We ran rev-vdW-DF2 on ZrOS in P3m1, #156 and found that its shear modulus (Hill average) is 32.72 GPa, its Young's modulus (Hill average) is 83.64 GPa, its elastic constant C11 is 244.8 GPa, its elastic constant C12 is 76.15 GPa and its elastic constant C13 is 34.53 GPa.
We ran DFT-PBEsol on Ti$_{2}$IrNiSi$_{4}$ in Pm, #6 and found that its mean distance from the Ni site to its 7 nearest neighbours is 2.491 Å.
We ran PET-OMAD-S (machine-learned potential) on LuGaO$_{3}$ in P6$_{3}$/mmc, #194 (remark: without LO-TO splitting) and found that its highest zone-center phonon is 628 cm-1.
We ran DFT-PBE on Tl3ClBr2 in P-6m2 (-1.2% biaxial strain in the (0001) plane) and found that its hole mass (harmonic mean over directions) is 0.427 m_e, its energy relative to the unstrained cell is 0.797 meV/atom and its mean in-plane stress, positive in tension is -0.257 GPa.